{"compound": "GaSe (gallium(II) selenide)", "space_group": "P-6m2", "system": "Rh_Ga center (site 1 of 2), 1 in 16", "method": "GGA-PBEsol", "remark": "doubtful: it includes the strain energy of another functional's geometry", "ΔE_sub [eV]": 1.9}
{"compound": "ferroelectric LN", "space_group": "R3c", "system": "Sn_Li center, 1 in 8", "method": "vdW-DF-cx", "remark": "doubtful: it includes the strain energy of another functional's geometry", "ΔE_sub [eV]": 3.8}
{"compound": "Mg4Ta3TiN8", "space_group": "R-3m", "system": "O_N center (next to 3 Mg, 2 Ta and 1 Ti), 1 in 16", "method": "r²SCAN", "ΔE_sub [eV]": -2.0}
{"compound": "Ti3InS6", "space_group": "P-3m1", "system": "O_S center (site 1 of 3), 1 in 24", "method": "LDA", "remark": "doubtful: it includes the strain energy of another functional's geometry", "ΔE_sub [eV]": -2.1}
{"compound": "MnHfF6", "space_group": "Fm-3m", "system": "Nb_Hf center, 1 in 4", "method": "GGA-PBEsol", "ΔE_sub [eV]": 4.2}
{"compound": "Ti2Ni", "space_group": "Fd-3m", "system": "Ga_Ni center, 1 in 8", "method": "r²SCAN", "ΔE_sub [eV]": -0.1}
{"compound": "MgNi4Zn", "space_group": "F-43m", "system": "Ag_Zn center, 1 in 4", "method": "PET-OMat-S (machine-learned potential)", "ΔE_sub [eV]": 0.4}
{"compound": "ZrTiCu", "space_group": "P4/nmm", "system": "Hf_Ti center, 1 in 8", "method": "r²SCAN", "ΔE_sub [eV]": 0.0}